DFT results

Crystal & Symmetry & Case & Theory & Remark & ⟨v_F⟩ [10⁵ m/s] \\
\hline
InAs & P4/mmm & on the lattice of InSb & SCAN & doubtful & 10.79 \\
Zr2SiGe & #47 & - & DFT-PBE & doubtful & 3.851 \\